Within r2SCAN+U+rVV10, VOCl in Pmmn is found to have a max. atomic-sphere spin moment m_s of 1.51 μ_B. Measurements on VOCl (Pmmn) find an ordered moment of 1.48 μB (orthorhombic, for V, 4 K).